Simulation summary

CsTlF3 (No. 225) / PBEsol+D3(BJ) / energy of formation -2.40 eV per atom
SrTiO3 (P4/mmm), N substituting for O (site 2 of 2), under +1.5% of biaxial strain in the (001) plane, 1 in 18 / HSE06 / theoretical gap between filled and empty levels 1.781 eV / net spin moment of the cell 1 μB / largest spin moment on one atom 0.572 μB